Simulation summary

Formula & Symmetry & System & Theory & Remark & Result & measured \\
\hline
β-gallium(II) sulfide & - & tantalum replacing gallium (Ta$_{Ga}$), 1 in 16 & MGGAC & - & calculated widest gap near the Fermi level 0.631 eV; calculated gap between filled and empty levels 0.403 eV & undoped GaS (P63/mmc): band gap 2.5 eV \\
monoclinic Sr$_{3}$SeTe$_{2}$ & C2/m, #12 & phosphorus replacing selenium (P$_{Se}$), 1 in 5 & WC & - & calculated widest gap near the Fermi level 1.741 eV; calculated gap between filled and empty levels 0.000 eV & - \\
MgAgAs-type TiPtGe & - & sodium replacing titanium (Na$_{Ti}$), 1 in 8 & DFT-LDA & - & calculated widest gap near the Fermi level 0.604 eV; calculated gap between filled and empty levels 0.000 eV & - \\
monoclinic CsRbIn$_{2}$O$_{2}$ & Cm, #8 & neutral indium vacancy (V$_{In}$) (site 2 of 2), 36-atom cell & r²SCAN+rVV10 & - & calculated widest gap near the Fermi level 0.933 eV; calculated gap between filled and empty levels 0.000 eV & - \\
monoclinic Al$_{6}$P$_{3}$As$_{2}$Sb & Pm, #6 & - & HSE06 hybrid DFT & - & calculated widest gap near the Fermi level 1.234 eV; calculated gap between filled and empty levels 1.234 eV & - \\
orthorhombic In$_{3}$Ga$_{5}$P$_{5}$As$_{3}$ & Pmm2, #25 & - & HSE06 hybrid DFT & - & calculated widest gap near the Fermi level 1.359 eV; calculated gap between filled and empty levels 1.359 eV & - \\
In6ReO12 & R-3 & neutral Cu interstitial, 38-atom cell & HSE06 hybrid DFT & doubtful & calculated widest gap near the Fermi level 1.116 eV & - \\
orthorhombic Zr$_{2}$Pt$_{2}$GaSb & Fdd2, #43 & bismuth replacing antimony (Bi$_{Sb}$), 1 in 4 & HSE06 hybrid DFT & - & calculated widest gap near the Fermi level 1.382 eV; calculated gap between filled and empty levels 1.382 eV & - \\
rhombohedral Sr$_{3}$Al$_{2}$Hf$_{3}$O$_{12}$ & R3, #146 & neutral aluminum vacancy (V$_{Al}$) (site 1 of 2), 40-atom cell & HSE06 hybrid DFT & - & calculated widest gap near the Fermi level 3.282 eV; calculated gap between filled and empty levels 2.016 eV; net spin moment of the cell 3 μB; largest spin moment on one atom 0.786 μB & - \\
LiSnBr$_{3}$ & - & neutral tin vacancy (V$_{Sn}$) in a sheet, 20-atom cell & HSE06 hybrid DFT & doubtful & calculated widest gap near the Fermi level 1.899 eV & - \\
monoclinic In$_{2}$GaP$_{2}$As & Cm, #8 & - & HSE06 hybrid DFT & - & calculated widest gap near the Fermi level 1.204 eV; calculated gap between filled and empty levels 1.204 eV & - \\
wolframite InTaO4 & P2/c & - & r2SCAN meta-GGA & - & calculated widest gap near the Fermi level 4.258 eV; calculated gap between filled and empty levels 4.258 eV & - \\